Simulation summary

Calculations on a neutral lanthanum-on-silver antisite defect (LaAg) in La5AgSn2 in I4/mmm, no. 139 (32-atom cell, chemical potentials of the pure elements) with r²SCAN yield a ΔEf of -0.7 eV.
Calculations on a neutral Si vacancy in Hf4SiC2 in P21/m (28-atom cell, from the pure elements) with PBEsol yield a ΔEf of 2.9 eV.
With PET-MAD-S 1.6 (machine-learned potential), we obtain for a neutral vacancy on the selenium sublattice (VSe) (site 1 of 4) in TaPt2S2Se4 in P3m1, no. 156 (36-atom cell, chemical potentials of the pure elements) (remark: doubtful: it includes the strain energy of another functional's geometry) a ΔEf of 2.1 eV.
With PBEsol, we obtain for a neutral molybdenum-on-tantalum antisite defect (MoTa) (next to 4 Mo and 4 Ta) in Ta3Mo in Fm-3m, no. 225 (32-atom supercell, Ta-rich conditions) a ΔEf of 0.1 eV.
Calculations on a neutral vacancy on the silver sublattice (VAg) in Mg4RhPd2Ag in R-3m, no. 166 (32-atom cell, chemical potentials of the pure elements) with PBEsol yield a ΔEf of 0.6 eV.
Calculations on a neutral Mg vacancy in BaMg2Au2 in I4/mmm (25-atom cell, from the pure elements) with PBEsol yield a ΔEf of 1.2 eV.
With r²SCAN, we obtain for neutral fluorine in an interstitial position (F_{i}) in c-Zr3N4 (28-atom supercell, Zr-rich conditions) a ΔEf of 1.0 eV.
With HSE06, we obtain for a neutral tellurium-on-germanium antisite defect (TeGe) in Ag2GeTe3 in Cm, no. 8 (30-atom cell, chemical potentials of the pure elements) (remark: doubtful: it includes the strain energy of another functional's geometry) a ΔEf of 0.8 eV.